First-principles data

1. bare tungsten(110), reaction [C4H9S]* + Hf(OtBu)4 → OtBu* + [C4H9S]Hf(OtBu)3 (Hf(OtBu)4 = tetrakis(tert-butoxo)hafnium) at a full inhibitor layer of butanethiol (bound by BuSH → C4H9S* + ½ H2; 6.1 per nm²), 1.48 nm² cell, gas at 10 Pa: transition-state theory on optB88-vdW//r²SCAN+rVV10 (remark: not checked against measurements; a surface atom is drawn up, over an unknown barrier; an inhibitor lifts off the surface, over an unknown barrier; from a constrained structure, not a true saddle; the final products' energy is unknown; with estimated vibrations) log10 of net reaction events per site per second at 150 °C, disregarding competing reactions -101.7, log10 of net reaction events per site per second at 250 °C, disregarding competing reactions -83.6, log10 of net reaction events per site per second at 350 °C, disregarding competing reactions -71.4
2. a-HfO2 (6.7 OH/nm²), reaction [C6H6O3P]* + HfCl4 → Cl* + [C6H6O3P]HfCl3* at a full inhibitor layer of phenylphosphonic acid (bound by PhPO3H2 + OH* → PC6H5O3* + H* + H2O; 3.3 per nm²), 1.19 nm² cell, gas at 10 Pa: transition-state theory on rev-vdW-DF2//r²SCAN+rVV10 (remark: not checked against measurements; from a constrained structure, not a true saddle; in the adsorbed product the ligand only bridges to the surface; one patch of a glass that a learned potential made; the product can fall back, so it assumes a further step that takes 1 s; the top may be a constrained point on the way into the layer; the top of the way in, as none of the reaction's own was located; with estimated vibrations) log10 of net reaction events per site per second at 150 °C, disregarding competing reactions -1.5, log10 of net reaction events per site per second at 250 °C, disregarding competing reactions -4.1, log10 of net reaction events per site per second at 350 °C, disregarding competing reactions -5.8